- tetragonal Rh2CrSb in I4/mmm: r²SCAN calculated electronic band gap Eg with SOC included 0.00 eV
- orthorhombic Sc5SbTe4 in Immm: r2SCAN+rVV10 calculated electronic band gap Eg with SOC included 0.00 eV
- BaIr2AsP in I4mm: r²SCAN calculated electronic band gap Eg with SOC included 0.00 eV
- tetragonal Ru2TaGe in I4/mmm: r²SCAN calculated electronic band gap Eg with SOC included 0.00 eV
- Sr4RhBi in C2/c: r²SCAN calculated electronic band gap Eg with SOC included 0.00 eV
- orthorhombic Ca4Au3Sn in Pmm2: r²SCAN calculated electronic band gap Eg with SOC included 0.00 eV
- tetragonal ScMg2Au3 in P4/mmm: r²SCAN calculated electronic band gap Eg with SOC included 0.00 eV
- tetragonal Ti4PdBi2 in I4/mcm: r²SCAN calculated electronic band gap Eg with SOC included 0.00 eV